Computed values

According to GGA-PBEsol, an individual W atom on an uncovered RuAl(110) substrate (adsorption only, no surface reaction) (remark: the same calculation in r2SCAN+rVV10 missed its lab check) has an adatom adsorption energy vs. free atom, sign chosen so that positive means bound of 7.19 eV.
At the harmonic transition-state theory on r²SCAN+rVV10//rev-vdW-DF2 level, the surface reaction CoH(PF<sub>3</sub>)<sub>4</sub>(a) → Co(PF<sub>3</sub>)<sub>4</sub>(a) + H(a) on the Si termination of CoSi<sub>2</sub>(111) in the presence of 16.1 preadsorbed Si atoms per nm² (lateral cell area: 1.49 nm²) (remark: the same calculation in rev-vdW-DF2 missed its lab check on clean surfaces' barriers; no saddle, and the path may rise further; may be too fast, as any rise to the separated fragments isn't counted) shows a log10 k<sub>f</sub>(200 °C) in s⁻¹ of 10.8, a log10 k<sub>f</sub>(300 °C) in s⁻¹ of 11.2, a log10 k<sub>f</sub>(400 °C) in s⁻¹ of 11.5 and a log10 of the reactive sticking coefficient at 300 °C of -1.8.
According to DD-r²SCAN, the Sn<sub>Hf</sub>–Li<sub>i</sub> center in baddeleyite-type HfO<sub>2</sub> (most stable geometry for each charge state) (remark: not checked against measurements) has a relaxation volume in charge state -1 with the Fermi level at the valence band maximum of 18.0 Å3, a defect relaxation volume in charge state -1 at E<sub>F</sub> = E<sub>CBM</sub> of 16.8 Å3, a slope of defect formation energy vs. (001) biaxial tensile strain, charge state -1, Fermi level at VBM of -287 meV/% and a strain derivative of the defect formation energy under uniaxial tension along [100], charge state -1, Fermi level at the VBM of -138 meV/%.
According to HSE06 on r²SCAN geometries, an O atom (bonded to 2 In and 2 Ga; 2.51 Å from the defect) at an O vacancy holding one H (charge -1; as H on metal; the missing O was bonded to 2 In and 1 Ga; nearest metals Ga at 1.9 Å, In at 2.3 Å, In at 2.3 Å, In at 3.3 Å and In at 3.5 Å) in amorphous In-Ga-Zn oxide (In:Ga:Zn = 3:2:1) (remark: such values missed their lab check; a learned potential made the glass; it may ionize in a larger cell; metals trap two of the electrons, and in HSE06 such forms are almost never as stable as charge +1) has a ¹⁷O C_Q of -1.88 MHz.
At the optB88-vdW//rev-vdW-DF2 level, the reaction Ti(CH3)2(Cp)* → Ti(CH3)2* + (Cp)* on Si/Ti-terminated Ti5Si3(0001) (remark: the same calculation in rev-vdW-DF2 missed its lab check; the program warned about an electronic state; the saddle has no imaginary mode on a rigid slab; the barrier may be far too high, as the path may not begin at the reactant's lowest pose; an earlier saddle may be higher) shows a forward activation barrier from the adsorbed reactant of 0.63 eV.
At the r²SCAN + a Boltzmann size-effect model level, YCoGe<sub>2</sub> (#63) ((001) surface orientation, [100] transport direction, no grain boundaries, purely diffuse surface scattering) (remark: not checked against measurements; its bulk resistivity comes from a calculation that missed its lab check) shows an electrical resistivity as a 5 nm thin film at 295 K of 31.5 uOhm cm, an electrical resistivity as a 10 nm thin film at 295 K of 24.1 uOhm cm and an electrical resistivity as a 20 nm thin film at 295 K of 20.4 uOhm cm.
According to LAK on r²SCAN geometries, an O atom (bonded to 1 In, 1 Ga and 2 Zn; 1.63 Å from the defect) at an O vacancy (charge +2; the missing O was bonded to 1 Ga and 3 Zn; nearest metals Ga at 1.8 Å, Zn at 2.0 Å, Zn at 2.3 Å, Zn at 2.5 Å and Ga at 2.9 Å) in amorphous multicomponent oxide with In, Ga and Zn cations in a mole ratio of 1:1:4 (remark: such values missed their lab check; a learned potential made the glass) has a ¹⁷O C_Q of 1.58 MHz.
According to ωB97M-V/SMD//B3LYP-D4, the aqueous cleavage of the Ga-O bond of Ga(OH)2(H2O)-OSn(OH)3 (a cluster model of an oxide of In, Ga, Zn or Sn, such as IGZO or ITO) by acid hydrolysis with H3O⁺ (microsolvated by 3 additional H2O, c(etchant) = 1 mol/L, bond hydrolysis) (remark: this method missed its lab check; a structure keeps a stray imaginary mode; includes the metal's uptake of water; the metal may hold too few waters; forms with a further bridge, which can be much lower, were left out) has a relative Gibbs energy of the pre-reactive complex (25 °C, separated reactants as zero) of -77.3 kJ/mol.